Computed values

manganese cobalt germanide (MnCoGe) (space group No. 62), [100], [001] shear strain component = +1.12%; DFT-PBEsol; mean distance to the nearest neighbour 2.374 Å; shortest distance from Co to its first shell of neighbours 2.299 Å; longest distance from Co to its first shell of neighbours 2.338 Å
Au7Ni3 intermetallic (space group No. 12); DFT-r2SCAN (remark: doubtful); mean distance to the nearest neighbour 2.692 Å; lattice constant b 4.048 Å; lattice constant c 5.564 Å; β of the conventional cell 104.5 °
magnesium mercury cadmium telluride (MgHgCd2Te4) (space group No. 160), in the unit cell of MgHgZn2Te4; DFT-HSE06; mean distance to the nearest neighbour 2.735 Å; mean distance from the Cd site to its 4 nearest neighbours 2.752 Å
Ag5Al6 (space group Immm), on the lattice of Ir5Al6; DFT-r2SCAN; mean distance to the nearest neighbour 2.542 Å; mean distance from the Ag site to its first shell of neighbours 2.734 Å
Cs5AuO2Te (space group No. 123), uniaxially strained by +1.5% along [001], zero transverse strain; DFT-HSE06; mean distance to the nearest neighbour 2.790 Å; shortest distance from Te to its first shell of neighbours 4.016 Å; longest distance from Te to its first shell of neighbours 4.244 Å
nickel (Ni), +1.5% biaxial (110) strain at constant perpendicular cell length; DFT-PBEsol; mean distance to the nearest neighbour 2.448 Å; shortest distance from Ni to its first shell of neighbours 2.448 Å; longest distance from Ni to its first shell of neighbours 2.484 Å
AuAgPd2In intermetallic (space group No. 160), in the unit cell of AuAgCu2In; DFT-r2SCAN; mean distance to the nearest neighbour 2.712 Å; mean distance from the Pd site to its 12 nearest neighbours 2.852 Å
Ba5TaSb3O15 (space group No. 156), in the unit cell of Sr5TaSb3O15; DFT-r2SCAN; mean distance to the nearest neighbour 2.069 Å; mean distance from the Ba site to its first shell of neighbours 2.689 Å
B2AsBi (space group R3m), on the lattice of B2AsSb; DFT-r2SCAN; mean distance to the nearest neighbour 2.111 Å; mean distance from the Bi site to its 4 nearest neighbours 2.248 Å
Ag3InSnBi intermetallic (space group No. 146), [0001], [1-100] shear strain component = +1.5%; DFT-r2SCAN (remark: doubtful: the cells may differ in a second way, such as a distortion that only some of them made, so their differences needn't come from the stated change); mean distance to the nearest neighbour 2.932 Å; shortest distance from In to its first shell of neighbours 3.041 Å; longest distance from In to its first shell of neighbours 3.604 Å
Fe2Rh3Ge (space group P-3m1), on the lattice of Fe2Co3Ge; DFT-r2SCAN; mean distance to the nearest neighbour 2.423 Å; mean distance from the Rh site to its first shell of neighbours 2.546 Å
palladium tin arsenide (Pd5SnAs2) (space group No. 71), in the unit cell of Ni5SnAs2; DFT-r2SCAN; mean distance to the nearest neighbour 2.328 Å; mean distance from the Pd site to its first shell of neighbours 2.577 Å
CoNi5 intermetallic (space group No. 189), +2% biaxial (0001) strain at constant perpendicular cell length; DFT-PBEsol; mean distance to the nearest neighbour 2.464 Å; shortest distance from Ni to its first shell of neighbours 2.463 Å; longest distance from Ni to its first shell of neighbours 2.503 Å
NaLiZnS2 (space group Cm), on the lattice of NaLiMnS2; DFT-r2SCAN; mean distance to the nearest neighbour 2.461 Å; mean distance from the Zn site to its 4 nearest neighbours 2.419 Å
Cr2AsTe6 (space group No. 162), in the unit cell of Cr2SbTe6; DFT-PBEsol; mean distance to the nearest neighbour 2.704 Å; mean distance from the As site to its 6 nearest neighbours 2.876 Å
tricobalt phosphide (Co3P) (space group No. 82), in the unit cell of Mn3P; DFT-PBEsol; mean distance to the nearest neighbour 2.203 Å; mean distance from the Co site to its first shell of neighbours 2.516 Å